compound & space group & system & theory & remark & result \\
\hline
Σ75 (7-51)[11-2] symmetric tilt grain boundary in rock-salt MgO & - & - & DFT-PBEsol & from thin grains and few k-points, so it can be tenths of an eV off; the two grains' band edges are offset, which narrows the gap & energy of the highest occupied state relative to the bulk valence-band top 0.30 eV; lowest unoccupied state relative to the bulk CB minimum -0.76 eV \\
a-In–Ga–Zn–O with cation ratio In:Ga:Zn = 1:2:1 & - & O atom (bonded to 3 In and 1 Ga at 1.98 to 2.23 Å), pristine structure from quench run 4 & HSE06 on r2SCAN geometries & such values missed their lab check; a learned potential made the glass & C_Q (e²qQ/h) of ¹⁷O 1.72 MHz \\
gas-phase dissociative electron attachment e⁻ + Mo(PMe3)2 → Mo(PMe3)⁻ + PMe3 & - & - & r2SCAN-D4//ωB97X-D3(BJ) & not checked against measurements & thermodynamic threshold (T = 0 K) 0.67 eV \\
bare Cu(111) facet & - & reaction SiH2Cl2 → SiH2Cl* + Cl* (dissociative adsorption), 0.88 nm² surface cell & transition-state theory on rev-vdW-DF2//r2SCAN+rVV10 & r2SCAN+rVV10 missed its lab check on barriers & log rate (base 10, s⁻¹ per free site) with the gas at 1 Torr as the initial state, at 100 °C 0.3; log rate (base 10, s⁻¹ per free site) with the gas at 1 Torr as the initial state, at 200 °C 0.5; log rate (base 10, s⁻¹ per free site) with the gas at 1 Torr as the initial state, at 300 °C 0.6; log rate (base 10, s⁻¹ per free site) with the gas at 1 Torr as the initial state, at 400 °C 0.8; log10(k/s⁻¹) from the adsorbed state at 100 °C 6.7; log10(k/s⁻¹) from the adsorbed state at 200 °C 8.0 \\
Si(001)(2×1)-H & - & band of the rock of SiH2 bonded to two Si (mixed with the rock of GeH2 bonded to two Si; one mode per cell) at the reacting site before the step H* + H* → H2(g) (with one atom from each of two neighbouring top atoms that aren't dimerised (SiH-H and GeH-H); each site atom also has an outer H), cell area 2.4 nm² & DFT-PBEsol & not checked against measurements; less sure, as it couples to atoms that were held & out-of-plane IR intensity per cell 0.0 km/mol \\
amorphous Al2O3 with 7.2 OH/nm² & - & reaction [C6H5N]H* + Mo(NMe2)4 → [C6H5N]Mo(NMe2)3* + HNMe2 (Mo(NMe2)4 = tetrakis(dimethylamido)molybdenum) at a full inhibitor layer of aniline (bound by aniline + OH* → C6H6N* + H2O; 4.5 per nm²), cell footprint 1.11 nm², gas pressure set to 10 Pa & transition-state theory on r2SCAN+rVV10 & not checked against measurements; from a constrained structure, not a true saddle; one patch of a glass that a learned potential made; the slab has a lower form; with estimated vibrations & Arrhenius activation energy of the reaction from the adsorbed state at 250 °C 5.89 eV; log10 of the frequency factor for reaction of the adsorbed molecule in s⁻¹ at 250 °C 9.4; base-10 logarithm of the unimolecular rate constant from the adsorbed state in s⁻¹ at 250 °C -47.4; decadic logarithm of the reaction probability per incident molecule at 250 °C -60.7 \\
gas-phase reaction CH3C(O)OH + cyclo[NHSiH2NHSiH2] → CH3C(O)OSiH2NHSiH2NH2 & - & second reactant: a molecular model of a silazane ring of two Si; surface modeled: silicon nitride & ωB97X-D3(BJ) & a structure keeps a stray imaginary mode & molar reaction entropy ΔrS at T = 298 K and p = 1 bar -147.7 J/(mol K); change in zero-point energy on reaction 5.9 kJ/mol \\
AlN (aluminum nitride) & - & Er_Al center, direction-averaged, at a neutral defect density of 1e20 cm^-3 & r2SCAN + T-matrix and Boltzmann transport & this method missed its lab check & κph at T = 200 K 144 W/m-K; κph at T = 400 K 94.9 W/m-K; κph at T = 600 K 70.4 W/m-K \\
silanol-terminated SiO2 (α-cristobalite, (101) face) with 4.9 single ≡Si–OH sites per nm² & - & C atom (in C10H10ClHf; bonded to H, 2 C and Hf; one of 10 alike) of the adsorbed product of the step O-H* + HfCp2Cl2 → O-Hf(C5H5)2Cl* + HCl, adsorbate coverage of 0.61 per nm² & r2SCAN+rVV10 & the product may have lower forms & bond length d(C-H) 1.08 Å; d(C–C) 1.42 Å; bond length d(C-Hf) 2.47 Å; height relative to the topmost heavy atom of the surface before adsorption 2.3 Å \\
Ga (gallium) & #63 & (001)-oriented single crystal, current direction [100], completely diffuse boundary scattering at the surfaces & r2SCAN + a Boltzmann size-effect model & the lattice has imaginary phonons at 295 K in one or more functionals & resistivity at 295 K for a film thickness of 5 nm 19.0 μΩ cm; resistivity at 295 K for a film thickness of 10 nm 15.9 μΩ cm; resistivity at 295 K for a film thickness of 20 nm 14.1 μΩ cm \\
ZnInGaO4 & R3m & Cr on Zn's site, ordered model, charge +2, 2 unpaired electrons, no free-carrier scattering, 1e20 defects/cm³, averaged over directions & r2SCAN + T-matrix and Boltzmann transport & this method missed its lab check on dopants that give free carriers; the defect's scattering is probably a little low; leaves out scattering by the defect's spin or reorientation; the real, disordered material conducts heat much less well & κph at T = 200 K 34.1 W/m-K; κph at T = 400 K 15.2 W/m-K; κph at T = 600 K 9.96 W/m-K \\
uncovered (110) face of molybdenum & - & Cl atom (in Cl2Mo; bonded to Mo, and to 2 Mo of the surface) of the adsorbed product of the step MoCl3* → MoCl2* + Cl* (earlier: MoCl5 dissociates at its bond to Cl, then the fragment gives Cl to the face), adsorbate coverage of 0.89 per nm² & RPBE ΔSCF on r2SCAN+rVV10 geometries & its lab check passed, but had no case like this; the product may have lower forms & Cl 2p3/2 binding energy (referenced to the Fermi level, calibrated to one measured line) 199.53 eV \\